Computed values

| Crystal | Theory | Remark | Result |
|---|---|---|---|
| Hf (0001) deposited on MgO (001) | r2SCAN+rVV10 with HSE06 band edges | - | n-type SBH 2.42 eV |
| orthorhombic CaTiO$_{3}$ (100)/cubic LaAlO$_{3}$ (110) interface | r2SCAN+rVV10 with HSE06 band edges | - | band offset VBM(CaTiO$_{3}$) − VBM(LaAlO$_{3}$) -0.395 eV; band offset CBM(CaTiO$_{3}$) − CBM(LaAlO$_{3}$) -1.34 eV |
| Ge/GaAs$_{1-x}$Sb$_{x}$ (x = 0.5) heterojunction (substrate: In$_{0.25}$Ga$_{0.75}$As(110)) | HSE06 with spin–orbit coupling | - | band offset VBM(Ge) − VBM(GaAs$_{0.5}$Sb$_{0.5}$) 0.122 eV; calculated band gap E$_{g}$ of Ge 0.340 eV; calculated band gap E$_{g}$ of GaAs$_{0.5}$Sb$_{0.5}$ 0.848 eV |
| HfS$_{2}$/BiOI vdW heterojunction | r2SCAN+rVV10 with HSE06 band edges | this method failed a lab check: barrier for holes | band offset VBM(BiOI) − VBM(HfS$_{2}$) 0.0762 eV |
| orthorhombic Ca$_{3}$SiO (110)/cubic BeS (111)A interface, fit 3 | r2SCAN+rVV10 with HSE06 band edges | - | band offset VBM(Ca$_{3}$SiO) − VBM(BeS) 3.07 eV; band offset CBM(Ca$_{3}$SiO) − CBM(BeS) -0.450 eV |
| MoTeS/HfSe$_{2}$ vdW heterojunction | r2SCAN+rVV10 with HSE06 band edges | this method failed a lab check: barrier for holes | band offset VBM(HfSe$_{2}$) − VBM(MoTeS) 0.341 eV |
| tetragonal SnO$_{2}$ (110)/monoclinic Ag$_{2}$SiS$_{3}$ (001) interface | r2SCAN+rVV10 with HSE06 band edges | - | band offset VBM(SnO$_{2}$) − VBM(Ag$_{2}$SiS$_{3}$) -2.48 eV; band offset CBM(SnO$_{2}$) − CBM(Ag$_{2}$SiS$_{3}$) -2.14 eV |
| hexagonal Nb$_{2}$AlC (0001)/rhombohedral GaF$_{3}$ (0001), fit 2 | r2SCAN+rVV10 with HSE06 band edges | this method failed a lab check: a barrier's change between two metals on one substrate | n-type SBH 1.27 eV; p-type SBH 6.49 eV |
| tetragonal HfSiS (001)/tetragonal CaWO$_{4}$ (101) interface | r2SCAN+rVV10 | this method failed a lab check: work of separation | work of separation 0.346 J/m2 |
| hexagonal Cr$_{2}$AlC (0001)/tetragonal HfO$_{2}$ (101) | r2SCAN+rVV10 with HSE06 band edges | this method failed a lab check: a barrier's change between two metals on one substrate | n-type SBH 2.44 eV; p-type SBH 3.86 eV |
| cubic MgAg (100)/cubic CaO (100) interface | r2SCAN+rVV10 | - | minimum interfacial distance 2.13 Å; potential step due to the interface dipole 3.04 eV |
| Fm-3m CaS(100) on I-42d CuInSe2(110) | r2SCAN+rVV10 | - | work of separation 0.569 J/m2; minimum interfacial distance 2.33 Å; potential step due to the interface dipole -1.45 eV |